Simulation summary

compound & space group & functional & colour CIELAB (L*) & colour CIELAB (a*) & colour CIELAB (b*) & colour CIELAB (C*) \\
\hline
LaIr6Si4 & P-6m2 & DFT (r2SCAN) & 76 & -2 & 2 & 3 \\